| crystal | system | method | remark | result |
|---|---|---|---|---|
| 3C-silicon carbide | Mn_Si defect, 3C polytype, charge 0, spin 3/2, about Cs symmetry, nucleus: Si with 4 C at 1.88 to 1.89 Å, 3.09 Å from the atom with the most spin, mean of 2 alike, the lower in isotropic coupling's size of 2 such | PBEsol on HSE06 geometries | - | net spin within the atom's Voronoi cell 0.016 electrons |
| In₂O₃ in the amorphous state | O atom (bonded to 4 In; 3.45 Å from the defect) at interstitial H (charge -1; as H on metal; nearest metals In at 1.9 Å, In at 2.0 Å, In at 2.9 Å, In at 3.3 Å and In at 3.4 Å) | r2SCAN | not checked against measurements; a learned potential made the glass; the structure isn't a minimum in HSE06; usually not the lowest form at this charge; without the cell's charged background, about 0.2 eV higher per unit of positive charge; with the core hole its sign may differ | O 1s BE shift (initial state only) vs. mean O BE of the defect-free film 0.14 eV; initial-state O 1s core-level binding energy shift relative to the same atom in the defect-free structure -0.14 eV |